Calculated properties

When gaseous Al(N(CH3)2)2(CH3) (10 Pa in N₂ diluent (100 Pa)) is calculated with unimolecular rate theory on PBE0-D3(BJ) (remark: the same calculation in ωB97M-V missed its lab check on main-group rates), the lg(k/s⁻¹) at 300 °C, total for one-step unimolecular decomposition is -2.2 and the lg(k/s⁻¹) at 400 °C, total for one-step unimolecular decomposition is 0.1.